elemental iron (Fe) (space group Im-3m, cubic), B bound to a monovacancy, ferromagnetic, vacancies in equilibrium, under 1 bar each of B2H6 and H2, if no compound forms by r2SCAN on rescaled RPBE geometries (remark: not checked against measurements; this functional tends to overestimate metals' moments; beyond the dilute limit, so only a formal value) -> base-10 logarithm of the solid solubility of boron at 400 °C in atoms per matrix atom 1.8, base-10 logarithm of the solid solubility of boron at 800 °C in atoms per matrix atom 3.7
ScAl (space group Pm-3m, cubic), boron at an interstitial site, under 1 bar each of B2H6 and H2, if no compound forms by PBEsol on rescaled r2SCAN geometries (remark: not checked against measurements; beyond the dilute limit, so only a formal value) -> base-10 logarithm of the solid solubility of boron at 800 °C in atoms per matrix atom 0.8